freestanding (111)-oriented Hf0.5Zr0.5O2 thin film 5 cation layers thick, cut from the ferroelectric orthorhombic Pca2_1 phase, polar axis c, Hf and Zr in alternate planes, at +3% biaxial strain, with 1 × (OH⁻ added on the positive face and H⁺ added on the negative face) per 48 Å² cell; one-shot HSE06 on r2SCAN+rVV10 orbitals and geometries (remark: not checked against measurements; includes the effect of the field from its faces' net charge); excess energy per surface area (mean of both faces, relative to the equally strained crystal and free H2O at 0 K) 1.088 J/m²; energy relative to the bulk monoclinic (P21/c) phase without strain and free H2O at 0 K 450.9 meV per cation; H2O uptake energy of the bare film, normalised to the number of charge pairs placed on its faces (negative if favourable) -1.423 eV
cubic-derived (Fm-3m) HfO2 (111) film with 5 layers of metal ions and vacuum on both sides, with 2 adsorbed H2O per face in a 44 Å² surface unit cell; one-shot HSE06 on r2SCAN+rVV10 orbitals and geometries (remark: not checked against measurements; the film left that phase as it relaxed, and what it became depends on the search); slab energy in excess of the bulk crystal and free H2O at 0 K, divided by the total area of both surfaces -0.112 J/m2; E − E_ref (ref.: bulk monoclinic P21/c with isolated H2O at 0 K) 207.3 meV per cation
a free-standing (001) film of 6 cation layers cut from polar orthorhombic (Pca21) ZrO2, polar axis c, with 1 × (O added as a peroxide) on each face per 27 Å² cell, faces named by its polarization as cut; LDA on r2SCAN+rVV10 geometries (remark: not checked against measurements; the film left that phase as it relaxed, and what it became depends on the search); slab energy in excess of the bulk crystal and free O2 at 0 K, divided by the total area of both surfaces 1.553 J/m2; E − E_ref (ref.: bulk monoclinic P21/c with isolated O2 at 0 K) 471.3 meV per cation; vacuum level on the side the polarization points toward minus that on the opposite side -0.11 eV